r2SCAN+rVV10 gives the reaction AsH2* → AsH* + H* (decomposition of an adsorbed fragment; the group's H moves to a surface P atom that is three or more bonds from its site, and its As atom bonds to a surface P atom that is three or more bonds from its site) at two bonded surface atoms (Ga-AsH2 and P-H) on otherwise clean GaP(110) (1.25 nm² cell) a zero-point correction to the reaction energy of 0.00 eV.

r2SCAN+rVV10 gives the etch step *Ga + *AsH + HF(g) + NH3(g) → *Ga-F + *AsH-H + NH3(g) (HF splitting its H-F bond over Ga and AsH, with NH3 as the proton's relay) on GaAs(110) with Ga–OH and As–H termination, one ligand per top-layer atom (1.35 nm² cell) (remark: other bonds change too; the surface is metastable, as it has a lower form) a ZPE(separated products) − ZPE(separated reactants) of 0.00 eV.

r2SCAN+rVV10 predicts that the etch step (*O)3Si(OSi(CH3)3) + HF(g) + HF(g) → (*O)3SiF + HF(g) + Si(CH3)3(OH)(g) (HF replacing OSi(CH3)3, with a second HF as the proton's relay) on amorphous SiO2 with 2.1 OSiMe3 and 2.1 OH per nm² (at the Si that starts bonded to O at 1.59, O at 1.61, O at 1.65 and O at 1.65 Å, whose 1.59 Å bond breaks, 1.45 nm² cell) (remark: one patch of a glass that a learned potential made; one site of one small amorphous model; the product has a lower form) has a zero-point vibrational energy (ZPVE) correction to the reaction energy, with reactants and products at infinite separation of 0.07 eV.

r2SCAN+rVV10 gives the reaction Si-O + CH3OH → Si-OCH3 + H-O of one molecule with one Si-O bond in hybrid organosilica glass (SiCOH) with CH<sub>2</sub> substituted for one in four bridging oxygens (simulation cell Si<sub>32</sub>C<sub>16</sub>O<sub>48</sub>H<sub>32</sub>) (at one 1.62 Å bond picked as typical, with the attacked Si bonded to 3 O and 1 C, and the leaving O to 2 Si at an angle of 143° to the bond) (remark: the glass is a bond-switching model; other bonds change too) a zero-point energy correction to the reaction energy (relative to the free gas and the empty glass) of 0.10 eV.

r2SCAN+rVV10 predicts that the ligand transfer O* + SOF2 → O-SOF* + F*, which hands F to a top Mg atom (originally bonded to 5 O) on bare MgO(100) (1.41 nm² cell) (remark: a halogen has also taken the site of a surface O; its electronic state is in doubt; other bonds change too) has a difference in zero-point vibrational energy between the product and the separated reactants of -0.01 eV.

r2SCAN+rVV10 predicts that the etch step (*Si)SiI3 + I2(g) → *SiI + SiI4(g) (I2 breaking the last Si-Si back bond; once the site has reacted with 2 HI) on hydrogen-terminated silicon (111) with one Si-H bond per top-layer atom (1.15 nm² cell) (remark: may include the relief of strain in an etched pit; other bonds change too) has a zero-point vibrational energy (ZPVE) correction to the reaction energy, with reactants and products at infinite separation of 0.01 eV.

r2SCAN+rVV10 gives the etch step I(g) → I (on the site's own Ge), with none of the surface's bonds parted (the first reaction of I• near the Ge-Ge back bond of (*Ge)3GeI) on Ge(111) with one H bonded to every outermost Ge atom (1.25 nm² cell) (remark: its electronic state is in doubt; the product is barely a minimum; without the halogen atom's spin-orbit coupling) a difference in zero-point vibrational energy between the product and the separated reactants of 0.00 eV.

r2SCAN+rVV10 predicts that the etch step *ReBr3 + *Br → ReBr4(g) (the Re is an adatom, and takes Br from the terrace) on Re(0001) with 3.8×10¹⁴ cm⁻² Br adsorbed on the terrace (1.05 nm² cell) (remark: other bonds change too; the open-shell product is less sure) has a ZPE correction to the reaction energy with products fully separated of -0.03 eV.